Simulation summary

compound  case  method  remark  result
amorphous In2O3  In atom (bonded to 6 O; 3.77 Å from the defect) at an O vacancy holding one H (charge +1; as H on metal; the missing O was bonded to 4 In; nearest metals In at 2.0 Å, In at 2.5 Å, In at 2.6 Å, In at 3.0 Å and In at 3.7 Å)  r2SCAN meta-GGA  such values missed their lab check, which had only other elements; a learned potential made the glass  quadrupole coupling C_Q of ¹¹⁵In 180 MHz; field-gradient asymmetry η 0.49
amorphous mixed oxide of indium, gallium and zinc in the atomic proportions 5:1:3  In atom (bonded to 6 O; 3.83 Å from the defect) at an O vacancy (charge +2; the missing O was bonded to 3 In; nearest metals In at 2.1 Å, In at 2.4 Å, In at 2.5 Å, Ga at 3.1 Å and Zn at 3.5 Å)  r2SCAN meta-GGA  such values missed their lab check, which had only other elements; a learned potential made the glass  quadrupole coupling C_Q of ¹¹⁵In -270 MHz; field-gradient asymmetry η 0.68
amorphous phase of InGaZnO4 (3 K/ps quench)  In atom (bonded to 6 O; 2.31 Å from the defect) at an O vacancy (charge +2; the missing O was bonded to 1 In, 1 Ga and 2 Zn; nearest metals Zn at 2.1 Å, Zn at 2.2 Å, Ga at 2.2 Å, In at 2.3 Å and Ga at 2.9 Å)  HSE06 on r2SCAN geometries  such values missed their lab check, which had only other elements; a learned potential made the glass  quadrupole coupling C_Q of ¹¹⁵In -167 MHz
amorphous In-Ga-Zn oxide (In:Ga:Zn = 2:1:2)  In atom (bonded to 6 O; 3.43 Å from the defect) at interstitial H (charge +1; as a hydroxyl; nearest metals Ga at 2.4 Å, In at 2.4 Å, In at 2.7 Å, Zn at 2.8 Å and Zn at 3.0 Å)  r2SCAN meta-GGA  such values missed their lab check, which had only other elements; a learned potential made the glass  quadrupole coupling C_Q of ¹¹⁵In 216 MHz; field-gradient asymmetry η 0.59
amorphous In-Zn-O with In:Zn = 1:2  In atom (bonded to 5 O; 3.91 Å from the defect) (the higher in coupling of 2 such) at an O vacancy (charge 0; the missing O was bonded to 2 In and 3 Zn; nearest metals Zn at 2.0 Å, In at 2.0 Å, Zn at 2.1 Å, In at 2.2 Å and Zn at 2.5 Å)  r2SCAN meta-GGA  such values missed their lab check, which had only other elements; a learned potential made the glass; it may ionize in a larger cell  quadrupole coupling C_Q of ¹¹⁵In 174 MHz; field-gradient asymmetry η 0.27
amorphous In-Ga-O with In:Ga = 2:1  In atom (bonded to 6 O at 2.10 to 2.56 Å), non-defective cell, melt-quench realization 2  r2SCAN meta-GGA  such values missed their lab check, which had only other elements; a learned potential made the glass  quadrupole coupling C_Q of ¹¹⁵In 103 MHz; field-gradient asymmetry η 0.58
amorphous mixed oxide of indium, gallium and zinc in the atomic proportions 2:2:1  In atom (bonded to 6 O; to 5 O without the defect; 2.86 Å from the defect) at interstitial H (charge -1; as a hydroxyl; nearest metals Ga at 2.7 Å, In at 2.7 Å, In at 2.8 Å, In at 2.9 Å and In at 3.1 Å)  HSE06 on r2SCAN geometries  such values missed their lab check, which had only other elements; a learned potential made the glass; metals trap two of the electrons, and in HSE06 such forms are almost never as stable as charge +1  quadrupole coupling C_Q of ¹¹⁵In -217 MHz
amorphous mixed oxide of indium, gallium and zinc in the atomic proportions 3:1:1  In atom (bonded to 6 O; 3.50 Å from the defect) at an O vacancy (charge 0; the missing O was bonded to 3 In and 1 Ga; nearest metals Ga at 1.6 Å, In at 1.8 Å, In at 2.4 Å, In at 2.7 Å and In at 3.4 Å)  LAK on r2SCAN geometries  such values missed their lab check, which had only other elements; a learned potential made the glass  quadrupole coupling C_Q of ¹¹⁵In -248 MHz
amorphous In-Ga-O with In:Ga = 1:1  In atom (bonded to 6 O at 2.17 to 2.30 Å), non-defective cell, melt-quench realization 2  r2SCAN meta-GGA  such values missed their lab check, which had only other elements; a learned potential made the glass  quadrupole coupling C_Q of ¹¹⁵In 190 MHz; field-gradient asymmetry η 0.35
amorphous In-Zn-O with In:Zn = 5:1  In atom (bonded to 6 O; 3.87 Å from the defect) at an O vacancy holding one H (charge +1; as H on metal; the missing O was bonded to 3 In and 1 Zn; nearest metals In at 2.0 Å, Zn at 2.5 Å, In at 2.6 Å, In at 2.8 Å and In at 3.0 Å)  LAK on r2SCAN geometries  such values missed their lab check, which had only other elements; a learned potential made the glass  quadrupole coupling C_Q of ¹¹⁵In 231 MHz
amorphous In-Zn-O with In:Zn = 2:1  In atom (bonded to 6 O at 2.10 to 2.62 Å), non-defective cell, melt-quench realization 1  HSE06 on r2SCAN geometries  such values missed their lab check, which had only other elements; a learned potential made the glass; the sign means little, as η is near 1  quadrupole coupling C_Q of ¹¹⁵In 209 MHz
amorphous In-Ga-O with In:Ga = 3:1  In atom (bonded to 6 O at 2.10 to 2.40 Å), non-defective cell, melt-quench realization 4  LAK on r2SCAN geometries  such values missed their lab check, which had only other elements; a learned potential made the glass; the sign means little, as η is near 1  quadrupole coupling C_Q of ¹¹⁵In 217 MHz
amorphous mixed oxide of indium, gallium and zinc in the atomic proportions 2:1:1  In atom (bonded to 6 O at 2.12 to 2.48 Å), non-defective cell, melt-quench realization 3  r2SCAN with semicore states  such values missed their lab check, which had only other elements; a learned potential made the glass  quadrupole coupling C_Q of ¹¹⁵In 168 MHz
amorphous In-Ga-Zn oxide (In:Ga:Zn = 1:3:2)  In atom (bonded to 6 O; 2.74 Å from the defect) at interstitial H (charge +1; as a hydroxyl; nearest metals Zn at 2.4 Å, Ga at 2.4 Å, In at 2.7 Å, Zn at 3.1 Å and In at 3.1 Å)  r2SCAN meta-GGA  such values missed their lab check, which had only other elements; a learned potential made the glass  quadrupole coupling C_Q of ¹¹⁵In -208 MHz; field-gradient asymmetry η 0.66
amorphous mixed oxide of indium, gallium and zinc in the atomic proportions 4:2:3  In atom (bonded to 4 O at 2.04 to 2.15 Å), non-defective cell, melt-quench realization 4  r2SCAN meta-GGA  such values missed their lab check, which had only other elements; a learned potential made the glass  quadrupole coupling C_Q of ¹¹⁵In -212 MHz; field-gradient asymmetry η 0.68
amorphous In-Zn-O with In:Zn = 1:1  In atom (bonded to 6 O; 3.18 Å from the defect) at an O vacancy holding two H (charge +2; as one H on metal and a hydroxyl; the missing O was bonded to 2 In and 1 Zn; nearest metals Zn at 1.9 Å, In at 2.0 Å, In at 2.3 Å, In at 3.2 Å and In at 3.4 Å)  LAK on r2SCAN geometries  such values missed their lab check, which had only other elements; a learned potential made the glass  quadrupole coupling C_Q of ¹¹⁵In -268 MHz